Computed values

Within r²SCAN+rVV10, Hf0.25Zr0.75O2 (polar orthorhombic Pca2₁) doped with Gd on 12.5% of the cation sublattice and charge-balanced by vacancies on 3.12% of O sites (stress-free, Zr21Hf7Gd4O62 SQS supercell, one configuration) (remark: the polar phase is strongly distorted; a more distorted form of the stress-free polar phase is lower; linear only in small fields) is found to have a direction-averaged clamped-strain static permittivity of 29.3, a static dielectric tensor component ε11 at fixed strain, with 1 along the long axis a of 22.6, a strain-clamped static dielectric constant εbb of 31.3 and an ε33^S (static, polar axis c) of 34.0.